## methylated amorphous SiO2 with 2.8 Si-CH3/nm² and 1.4 OH/nm² (model of SiOCH), reaction MoOF4 → MoOF3* + F* (opening one of the surface's Si-O bonds), 1.45 nm² supercell, gas pressure 10 Pa
transition-state theory on HSE06-D3(BJ)//r2SCAN+rVV10 results
remark: r2SCAN+rVV10 missed its lab check on sticking probabilities; a higher saddle may lie on the way; one patch of a glass that a learned potential made; the slab may have a lower form; with estimated vibrations
log k (base 10, k in s⁻¹) for the surface reaction from the adsorbed state at 250 °C: 2.4

## 2×1-reconstructed Si(100) with both atoms of each dimer terminated by one H apiece, reaction Si-H* + MoOF4 → Si-F* + MoHOF3, cell footprint 1.18 nm²
HSE06-D3(BJ)//r2SCAN+rVV10 results
remark: r2SCAN+rVV10 missed its lab check on barriers
transition-state energy relative to the separated reactants: 0.50 eV

## amorphous InGaZnO4, 12 non-hydroxyl O atoms (those within 4 Å of the defect) at interstitial H (charge +1; as a hydroxyl; nearest metals Zn at 2.5 Å, Ga at 2.5 Å, In at 2.6 Å, In at 3.4 Å and In at 3.4 Å)
DFT (r2SCAN) results
remark: not checked against measurements; a learned potential made the glass; without the cell's charged background, about 0.2 eV higher per unit of positive charge
initial-state ⟨EB(defect) − EB(no defect)⟩ for the O 1s level of the same atoms: 0.14 eV

## unsupported (011) nanosheet comprising 8 cationic layers of m-HfO2 (P21/c), 37 Å² surface cell, 1 HCl added to each of the top and bottom faces
LDA on r2SCAN+rVV10 geometries results
remark: not checked against measurements
surface formation energy (mean of both faces, relative to the crystal and free HCl at 0 K): 0.59 J/m^2
energy measured from the monoclinic (P21/c) bulk and a reservoir of free HCl at 0 K: 170.6 meV per cation
binding energy per adsorbed HCl relative to the pristine film (negative for favorable binding): -2.898 eV

## monoclinic HZO (HfZrO4) (Pc, #7), complex formed by an Al dopant on a Hf site and H in an interstitial position, orthorhombic (polar), alternately stacked (001) planes of Hf and Zr, defect charge -2, C1 point symmetry
PBEsol at r2SCAN's lattice results
d(H–Zr) at the defect (96-atom host supercell, 1 k-point): 1.982 Å

## wurtzite GaN with 25% Zn and 25% Si on the cation sublattice, unstressed, one Ga24Zn12Si12N48 SQS, uniform polarity inversion across the flat-layer hexagonal state
DFT (r2SCAN) results
remark: the same calculation in r2SCAN+rVV10 missed its lab check; real films switch at far lower fields
forward intrinsic coercive field (maximum-slope estimate from the switching path): 43.7 MV/cm
backward intrinsic coercive field (maximum-slope estimate from the switching path): 45.2 MV/cm

## electron-attachment-induced cleavage of vapor-phase IF4 into neutral IF3 and the atomic fluorine anion
CCSD(T)//ωB97X-D3(BJ) results
remark: not checked against measurements
thermodynamic threshold energy at 0 K: -1.51 eV

## XeF2 adsorbed on H-terminated Ge(100)-(2×1) with one H per dimer atom, undissociated, 0.78 molecules/nm²
RPBE-D3//r2SCAN+rVV10 results
remark: not checked against measurements; at best metastable, as a reacted form is lower in r2SCAN+rVV10
electronic adsorption energy ΔE_ads, exothermic negative: -0.14 eV

## BiMe3 adsorbed on hydroxylated α-Al2O3(0001), with 15.3 bridging OH per nm², coverage 0.73 per nm², intact
HSE06-D3//r2SCAN+rVV10 results
remark: not checked against measurements
electronic adsorption energy ΔE_ads, exothermic negative: -0.67 eV

## dissociative electron ionisation of an isolated SnCl3(O2CH) molecule into SnCl3⁺, neutral O2CH and 2 outgoing electrons
r2SCAN-D4//ωB97X-D3(BJ) results
remark: not checked against measurements
thermodynamic threshold energy at 0 K: 12.06 eV

## aqueous C2HF3O2, singlet, protonated at carboxyl O; ligand, in any protonation state: trifluoroacetate
ωB97M-V/SMD//B3LYP-D4 with no outer waters results
charge of the most negative donor atom in the intrinsic atomic orbital basis: -0.54 e
intrinsic atomic orbital (IAO) charge of the most positive hydrogen: 0.449 e

## amorphous oxide of Ga and Zn in the atomic ratio 5:1, Ga atom (neighbours O at 1.82, 1.87 and 1.89 Å; nearest metal Ga at 2.83 Å; 1.71 Å from the defect) with the most spin in its sphere at an O vacancy (charge +1; the missing O was bonded to 3 Ga and 1 Zn; nearest metals Ga at 1.7 Å, Ga at 2.1 Å, Ga at 2.1 Å, Zn at 2.7 Å and Ga at 3.5 Å)
LAK on r2SCAN geometries results
remark: a learned potential made the glass; this form is never the stable one in HSE06
s-projected atomic spin population (PAW sphere): 0.083 electrons
p-electron spin moment of the atom within its PAW sphere: 0.101 electrons
spin-up minus spin-down d occupation in the atom's PAW sphere: 0.012 electrons

## baddeleyite (zirconium dioxide), complex formed by a Ge dopant on a Zr site and an O-site vacancy, charge +2, on the O site with 3 Zr at 2.05 to 2.16 Å, atom: Ge with 5 O at 1.81 to 2.23 Å, part of the defect
PBEsol ΔSCF on r2SCAN geometries results
remark: such values missed their lab check
Ge 2p XPS chemical shift vs. Ge on the Zr site (q = 0): 0.59 eV

## bare, unpassivated (001) surface of the C54 polymorph of TiSi2, surface Si atom (bonded to 2 Si and 3 Ti, and to N of the adsorbate; 0.1 Å below the adsorbate-free surface's top heavy atom; one of 2 alike) beside adsorbed atomic N, adsorbate coverage of 0.64 per nm²
RPBE ΔSCF on r2SCAN+rVV10 geometries results
remark: its lab check passed, but had no case like this; the thin slab distorts; the surface is metastable, as it has a lower form
Si 2p3/2 BE (vs. EF, one-point calibration to experiment): 99.59 eV
Si 2p3/2 binding energy shift relative to the substrate peak: 0.51 eV

## CuAl2 (I4/mcm), Ru on Cu's site, rich limits set by the pure elements or spontaneous vacancies, ignoring other compounds
RPBE on r2SCAN geometries results
remark: not checked against measurements
E_sol(Ru), Cu-rich, μ_Ru = E_bulk(Ru): -0.85 eV
E_sol(Ru), Al-rich, μ_Ru = E_bulk(Ru): -1.30 eV

## electron-impact production of S⁺ from gaseous PbS with neutral Pb and 2 free electrons in the final state
CCSD(T)//ωB97X-D3(BJ) results
remark: not checked against measurements; an atom's spin-orbit lowering may be too small
thermodynamic threshold energy at 0 K: 14.06 eV